Calculated properties

At the r2SCAN level, Sc2InGa2N5 [C2/m] shows a formation enthalpy of -0.88 eV atom⁻¹.